Calculated properties

r2SCAN gives Al2InGa3N3Sb3 (P31m) a ΔE_f of -0.21 eV/atom. PBE gives B2 AlPd a ΔE_f of -0.82 eV/atom. Experimentally, AlPd (phase not stated) has a formation enthalpy of -39 kcal/mol (298 K).